First-principles data

formula, symmetry, method, remark, energy of mixing from Ru3Ni2Cu and Fe3Ni2Cu in the C2 structure [meV/atom]
FeRu2Ni2Cu, C2, rVV10, not the ground state; doubtful: it includes the strain energy of another functional's geometry, 49.80